Calculated properties

With DFT (r2SCAN), we obtain for a (0001)-oriented Fe3Co2Al3 surface (#160) (Fe termination above Al, Co and Fe) a work function Φ of 3.75 eV. With DFT (r2SCAN), we obtain for a (100)-oriented half-Heusler MgCuSb surface (a half layer of Cu termination above MgSb) a work function Φ of 4.00 eV. With DFT (r2SCAN), we obtain for a (001)-oriented Hf4CuP surface (#124) (4 Hf termination above CuP) a work function Φ of 4.12 eV. With DFT (r2SCAN), we obtain for a (100)-oriented V2CuAl surface (#11) (VAl termination above VCu) a work function Φ of 4.64 eV. Calculations on a (100)-oriented Tm2Mo2C3 surface (#12) (Tm termination above Mo) with DFT (r2SCAN) yield a work function Φ of 4.10 eV. Calculations on a (112)-oriented LaFe2AsN surface (#63) (FeAs termination above Fe) with DFT (r2SCAN) yield a work function Φ of 3.42 eV. With DFT (r2SCAN), we obtain for a (110)-oriented BaVO3 surface (#221) (a half layer of O termination above BaVO) a work function Φ of 3.82 eV. With r2SCAN+rVV10, we obtain for the (001) surface of V5Te8 (C2/m) (ending in Te over Te and 2 V) a work function Φ of 5.38 eV. Calculations on the (010) surface of Ca6Zn2O (P21/c) (ending in Ca over Ca and Zn) with DFT (r2SCAN) yield a work function Φ of 2.63 eV. With DFT (r2SCAN), we obtain for a (103)-oriented CaPd2Ge2 surface (#139) (Pd termination above Ge) a work function Φ of 3.99 eV. With DFT (r2SCAN), we obtain for the (001) surface of BaCu2P4 (Fddd) (ending in half a plane of Ba over 2 P) a work function Φ of 3.07 eV. With DFT (r2SCAN), we obtain for a (001)-oriented Sr2Ir3CuGa4 surface (#115) (Sr termination above Ir) a work function Φ of 2.29 eV. Calculations on a (110)-oriented LaIrGe2 surface (#63) (La termination above Ge) with DFT (r2SCAN) yield a work function Φ of 3.20 eV. Calculations on a (100)-oriented half-Heusler TbNiSb surface (TbSb termination above Ni) with DFT (r2SCAN) yield a work function Φ of 3.07 eV. Calculations on a (100)-oriented Sc6Al2O surface (#225) (Sc2Al2 termination above Sc4O) with DFT (r2SCAN) yield a work function Φ of 3.19 eV. Calculations on a (010)-oriented Y7Pd2Se2 surface (#44) (Y termination above Y and Y) with DFT (r2SCAN) yield a work function Φ of 3.37 eV.